Q: What does HSE12s give for P substituting for S (site 2 of 2) in a sheet of In4Se3S (1 in 4)?
A: The theoretical widest gap near the Fermi level is 1.133 eV, the theoretical gap between filled and empty levels is 0.915 eV, the net spin moment of the cell is 1 μB and the largest spin moment on one atom is 0.287 μB.

Q: What does optPBE-vdW give for Sr2CoGe2O7 (#113)?
A: The theoretical widest gap near the Fermi level is 1.007 eV and the theoretical gap between filled and empty levels is 1.007 eV.